- LaRhGe (Pnma): DFT (PBEsol) magnetic moment 0.00 μB/atom